{"compound": "Zr2SnPtSe8", "space_group": "#156", "method": "HSE12", "calculated minimum direct energy gap [eV]": 1.619}
{"compound": "AlB3P2As2", "space_group": "P3m1", "system": "+2% biaxial strain in the (0001) plane, other dimensions held", "method": "hybrid DFT (HSE06)", "remark": "doubtful", "calculated minimum direct energy gap [eV]": 0.774}
{"compound": "AgSnGaF6", "space_group": "P3", "system": "-1.5% biaxial strain in the (0001) plane", "method": "RS-DDH", "calculated minimum direct energy gap [eV]": 6.573}
{"compound": "Sr3La4O9", "space_group": "#146", "method": "BLYP", "calculated minimum direct energy gap [eV]": 3.442}
{"compound": "K2Tl3InBr6", "space_group": "C2", "system": "+1.5% biaxial strain in the (001) plane, other dimensions held", "method": "DFT (r2SCAN)", "calculated minimum direct energy gap [eV]": 2.955}
{"compound": "cubic double perovskite strontium aluminum tantalate", "method": "LDA (VWN)", "calculated minimum direct energy gap [eV]": 3.622}
{"compound": "GaAl3As4", "space_group": "P-43m", "measured": "Ga0.25Al0.75As (alloy, F-43m): smallest direct gap 2.42 eV (300 K, Schottky barrier photoresponse)", "method": "evGW0@PBEsol", "calculated minimum direct energy gap [eV]": 1.946}
{"compound": "3R-tungsten disulfide", "system": "-1.2% uniaxial strain parallel to [1-100]", "measured": "unstrained WS2 (3R, R3m): smallest direct gap 2.06 eV (77 K, A exciton transition energy, exciton binding not added)", "method": "HSE06+D3(BJ)", "calculated minimum direct energy gap [eV]": 2.443}